Calculated properties

- Pb2TiSnO6 (No. 99): r2SCAN a-axis lattice constant 4.000 Å, unit cell dimension c 8.187 Å, mass per unit volume 8.582 g cm⁻³, mean nearest-neighbour distance 2.080 Å
- Pt2GaSi (No. 123): SCAN+rVV10 density of states within about 0.2 eV of the Fermi energy 0.303 states/eV per atom, average vF 8.577 10⁵ m/s
- ZrMo2NbN4 (No. 123): PBEsol elastic stiffness coefficient c33 685.0 GPa, elastic stiffness coefficient c44 31.06 GPa, VRH Poisson's ratio 0.375
- ordered CaZn1.5Cd0.5GaAl (No. 5): PBEsol heat of formation -0.31 eV/atom
- PtSbTe (No. 31): MACE-MPA-0 (machine-learned potential) (remark: without LO-TO splitting) highest optical phonon frequency at Γ 168 1/cm
- SnSeS (I212121): HSE12s (remark: doubtful: it includes the strain energy of another functional's geometry) energy of mixing ΔE_mix (reference states: SnSe2 and SnS2, both in space group I-42d) 2.557 meV atom⁻¹
- ZrTaNbSi6 (P2): r2SCAN mass per unit volume 6.514 g cm⁻³, mean nearest-neighbour distance 2.592 Å, a-axis lattice constant 4.841 Å, b lattice parameter 6.671 Å, unit cell dimension c 4.843 Å, ∠(a, c) of the conventional cell 119.6 °
- RbNaOsO4 (No. 82): HSE06 V/N 21.8 Å^3/atom
- SrLaO4 (No. 8), +1.5% biaxial strain parallel to (100): PBEsol (remark: without LO-TO splitting) highest optical phonon frequency at Γ 1019 1/cm
- Sr2ZrTiO6 (C2/m): MACE-MPA-0+D3(BJ) (machine-learned potential) K0 165 GPa
- ordered In0.5Ga0.5Se (No. 140), fixed InGaTe2 cell: WC calculated band gap 0.25 eV
- Ca2NiN2 (I4/mmm): optB88-vdW (remark: doubtful: it includes the strain energy of another functional's geometry) heat of formation -1.08 eV/atom